Computed values

SrInF6 (Fm-3m) | DFT-HSE06 (remark: without LO-TO splitting) | highest Γ-point phonon frequency 520 cm⁻¹
BiCsKRb (F-43m) | DFT-PBEsol (remark: without LO-TO splitting) | highest Γ-point phonon frequency 94 cm⁻¹
MgZrRu4 (F-43m), on the lattice of MgZrCo4 | PET-OMat-S (machine-learned potential) (remark: without LO-TO splitting) | highest Γ-point phonon frequency 469 cm⁻¹
Ag2CaSe2 (P-3m1) | vdW-DF2 (remark: without LO-TO splitting) | highest Γ-point phonon frequency 168 cm⁻¹
ordered Mg0.5Zn0.5S0.75Te0.25 (R3m) | DFT-HSE06 (remark: without LO-TO splitting) | highest Γ-point phonon frequency 395 cm⁻¹
Pt2ScZn (I4/mmm), -0.75% uniaxial strain along [100] | DFT-PBEsol (remark: without LO-TO splitting) | highest Γ-point phonon frequency 273 cm⁻¹
ordered Cd0.4Zn0.6O (Cm), -1.2% uniaxial strain along [100] | PET-MAD-S 1.6 (machine-learned potential) (remark: without LO-TO splitting) | highest Γ-point phonon frequency 557 cm⁻¹
SrCuP (P63/mmc) | HSEsol (remark: without LO-TO splitting) | highest Γ-point phonon frequency 275 cm⁻¹
IK2O6Y (Fm-3m), +3% biaxial strain in the (001) plane | DFT-r2SCAN (remark: without LO-TO splitting) | highest Γ-point phonon frequency 762 cm⁻¹
BiBr6RbSr (P312) | PET-OMAD-S (machine-learned potential) (remark: without LO-TO splitting) | highest Γ-point phonon frequency 157 cm⁻¹
HgZn3Se2Te2 (R3m), -1% uniaxial strain along [1-100] | Stillinger-Weber (force field) (remark: without LO-TO splitting) | highest Γ-point phonon frequency 313 cm⁻¹
AgBaGaPd (R3m) | DFT-PBEsol (remark: without LO-TO splitting) | highest Γ-point phonon frequency 182 cm⁻¹